Relaxed structures from a DFT study of the etch step (*Ge)GeF3 + HF(g) → *GeH + GeF4(g) (HF breaking the last Ge-Ge back bond; once the site has reacted with 2 F2) on Si0.5Ge0.5(100)-(2×1), with one F on each dimer atom

They can include metastable forms and reference structures, such as a clean host or a free molecule. Learned potentials proposed many of the starting structures, and made any amorphous part.

A slab (F13Ge28H17Si28), relaxed in r2SCAN+rVV10 with the first 32 atoms held:
86
Lattice="11.0667 0 0 0 11.0667 0 0 0 25" pbc="T T F"
H 3.6 0.84 6.01
H 9.12 0.84 6.01
H 4.7 1.92 6.02
H 10.26 1.95 6.04
H 0.81 3.58 6.04
H 6.37 3.6 6.02
H 1.93 4.68 6.03
H 7.48 4.72 6.05
H 9.13 6.33 6.04
H 3.58 6.37 6
H 4.72 7.49 6.04
H 10.24 7.5 6.04
H 0.83 9.1 6.05
H 6.34 9.12 6.04
H 1.93 10.23 6.02
H 7.47 10.22 6.02
Ge 2.77 0 6.96
Ge 8.3 0 6.96
Si 0 2.77 6.96
Ge 5.53 2.77 6.96
Ge 2.77 5.53 6.96
Si 8.3 5.53 6.96
Si 0 8.3 6.96
Si 5.53 8.3 6.96
Si 1.38 1.38 8.34
Ge 6.92 1.38 8.34
Si 4.15 4.15 8.34
Ge 9.68 4.15 8.34
Si 1.38 6.92 8.34
Si 6.92 6.92 8.34
Ge 4.15 9.68 8.34
Ge 9.68 9.68 8.34
Si 5.539 0.004 9.713
Si 2.745 2.793 9.687
Si 0.046 5.519 9.698
Ge 5.534 5.523 9.72
Ge 2.746 8.277 9.745
Si 8.261 8.306 9.662
Ge 11.061 0.035 9.763
Ge 8.329 2.735 9.783
Ge 9.687 6.95 10.973
Ge 4.174 1.426 11.062
Si 1.353 4.113 11.109
Si 6.955 4.17 11.069
Si 1.4 9.707 11.072
Ge 6.893 9.655 11.103
Si 9.684 1.373 11.221
Ge 4.145 6.892 11.207
Si 8.275 5.608 12.318
Si 2.776 0.002 12.372
Ge 11.056 8.339 12.417
Si 0.017 2.74 12.543
Ge 5.618 2.838 12.503
Ge 2.722 5.44 12.599
Si 5.535 8.309 12.564
Ge 8.316 10.987 12.594
Ge 9.72 4.357 13.744
Si 1.397 1.276 13.81
Si 6.975 6.899 13.793
Si 4.05 9.681 13.794
Ge 1.289 6.917 13.934
Ge 6.765 1.234 13.951
Ge 4.204 4.1 14.027
Si 9.755 9.638 13.961
F 8.293 3.713 14.684
Si 4.913 0.306 15.112
Ge 3.243 2.108 15.076
Ge 8.787 7.78 15.119
Ge 2.209 8.853 15.066
Si 0.488 10.607 15.101
Si 5.567 5.669 15.211
Si 10.54 6.055 15.194
F 9.935 1.843 15.268
Ge 8.26 1.67 15.801
F 4.533 6.73 15.801
F 8.413 0.024 16.369
F 6.387 5.073 16.416
F 5.276 10.918 16.592
F 0.285 10.966 16.635
F 10.902 5.574 16.664
F 8.219 8.112 16.725
F 2.635 8.563 16.728
F 2.796 2.448 16.76
F 5.341 2.628 17.077
F 8.207 2.606 17.216
H 4.467 2.583 17.41

A slab (F13Ge28H17Si28), relaxed in r2SCAN+rVV10 with the first 32 atoms held:
86
Lattice="11.0667 0 0 0 11.0667 0 0 0 25" pbc="T T F"
H 3.6 0.84 6.01
H 9.12 0.84 6.01
H 4.7 1.92 6.02
H 10.26 1.95 6.04
H 0.81 3.58 6.04
H 6.37 3.6 6.02
H 1.93 4.68 6.03
H 7.48 4.72 6.05
H 9.13 6.33 6.04
H 3.58 6.37 6
H 4.72 7.49 6.04
H 10.24 7.5 6.04
H 0.83 9.1 6.05
H 6.34 9.12 6.04
H 1.93 10.23 6.02
H 7.47 10.22 6.02
Ge 2.77 0 6.96
Ge 8.3 0 6.96
Si 0 2.77 6.96
Ge 5.53 2.77 6.96
Ge 2.77 5.53 6.96
Si 8.3 5.53 6.96
Si 0 8.3 6.96
Si 5.53 8.3 6.96
Si 1.38 1.38 8.34
Ge 6.92 1.38 8.34
Si 4.15 4.15 8.34
Ge 9.68 4.15 8.34
Si 1.38 6.92 8.34
Si 6.92 6.92 8.34
Ge 4.15 9.68 8.34
Ge 9.68 9.68 8.34
Si 5.537 0.007 9.712
Si 2.744 2.794 9.688
Si 0.047 5.518 9.699
Ge 5.532 5.527 9.721
Ge 2.746 8.276 9.744
Si 8.263 8.301 9.659
Ge 11.064 0.034 9.764
Ge 8.327 2.736 9.783
Ge 9.688 6.947 10.975
Ge 4.172 1.428 11.064
Si 1.355 4.114 11.115
Si 6.952 4.171 11.069
Ge 6.889 9.648 11.091
Si 1.405 9.706 11.073
Si 9.686 1.376 11.217
Ge 4.143 6.894 11.213
Si 8.271 5.606 12.321
Si 2.776 0.004 12.375
Ge 11.061 8.336 12.415
Si 0.018 2.737 12.549
Ge 5.609 2.849 12.504
Ge 2.728 5.436 12.61
Si 5.532 8.319 12.566
Ge 8.32 10.975 12.571
Ge 9.721 4.363 13.749
Si 1.415 1.286 13.813
Si 6.975 6.909 13.788
Si 4.06 9.7 13.808
Ge 6.756 1.215 13.914
Ge 1.294 6.918 13.937
Si 9.763 9.643 13.953
Ge 4.204 4.096 14.051
F 8.293 3.72 14.708
Si 4.912 0.328 15.144
Ge 3.227 2.128 15.139
Ge 8.787 7.792 15.11
Ge 2.216 8.857 15.063
Si 0.499 10.611 15.095
Si 5.562 5.689 15.208
Si 10.538 6.068 15.196
F 9.973 1.956 15.423
Ge 8.277 1.663 15.738
F 4.53 6.755 15.793
F 8.46 0.048 16.369
F 6.399 5.128 16.427
F 5.349 10.915 16.594
F 0.284 10.951 16.631
F 2.625 2.495 16.725
F 10.874 5.595 16.674
F 8.218 8.127 16.717
F 2.627 8.57 16.729
F 5.442 2.667 16.871
F 7.968 2.579 17.183
H 6.298 2.821 17.233

A slab (F9Ge27H17Si28), relaxed in r2SCAN+rVV10 with the first 32 atoms held:
81
Lattice="11.0667 0 0 0 11.0667 0 0 0 25" pbc="T T F"
H 3.6 0.84 6.01
H 9.12 0.84 6.01
H 4.7 1.92 6.02
H 10.26 1.95 6.04
H 0.81 3.58 6.04
H 6.37 3.6 6.02
H 1.93 4.68 6.03
H 7.48 4.72 6.05
H 9.13 6.33 6.04
H 3.58 6.37 6
H 4.72 7.49 6.04
H 10.24 7.5 6.04
H 0.83 9.1 6.05
H 6.34 9.12 6.04
H 1.93 10.23 6.02
H 7.47 10.22 6.02
Ge 2.77 0 6.96
Ge 8.3 0 6.96
Si 0 2.77 6.96
Ge 5.53 2.77 6.96
Ge 2.77 5.53 6.96
Si 8.3 5.53 6.96
Si 0 8.3 6.96
Si 5.53 8.3 6.96
Si 1.38 1.38 8.34
Ge 6.92 1.38 8.34
Si 4.15 4.15 8.34
Ge 9.68 4.15 8.34
Si 1.38 6.92 8.34
Si 6.92 6.92 8.34
Ge 4.15 9.68 8.34
Ge 9.68 9.68 8.34
Si 2.741 2.797 9.661
Si 0.033 5.524 9.7
Ge 5.537 5.533 9.718
Ge 2.748 8.281 9.739
Si 8.269 8.282 9.7
Si 5.543 11.058 9.71
Ge 11.062 0.042 9.76
Ge 8.328 2.743 9.782
Ge 4.128 1.399 11.013
Si 1.386 4.142 11.074
Si 6.92 4.149 11.068
Ge 9.646 6.865 11.053
Si 1.391 9.699 11.063
Ge 6.914 9.676 11.128
Si 9.708 1.403 11.214
Ge 4.164 6.923 11.204
Ge 5.544 2.793 12.423
Si 8.234 5.476 12.446
Ge 11.049 8.331 12.398
Si 2.771 11.054 12.372
Si 0.086 2.77 12.5
Ge 8.314 0.002 12.601
Ge 2.719 5.491 12.573
Si 5.551 8.326 12.59
Si 1.436 1.313 13.799
Ge 9.85 4.306 13.833
Si 6.965 6.89 13.841
Si 4.114 9.761 13.827
Ge 6.805 1.373 13.931
Ge 4.181 4.112 13.949
Ge 1.352 7.006 13.933
Si 9.757 9.672 13.903
H 7.568 2.282 14.881
Si 4.998 0.418 15.115
Ge 3.262 2.166 15.104
F 9.205 3.3 15.138
Ge 8.82 7.813 15.085
Ge 2.259 8.938 15.08
Si 0.478 10.648 15.063
Si 5.568 5.586 15.202
Si 10.615 6.131 15.168
F 4.605 6.576 15.991
F 6.421 4.765 16.256
F 0.124 0.007 16.557
F 5.368 11.061 16.605
F 2.756 2.555 16.725
F 10.932 5.674 16.657
F 8.296 8.229 16.695
F 2.643 8.608 16.745
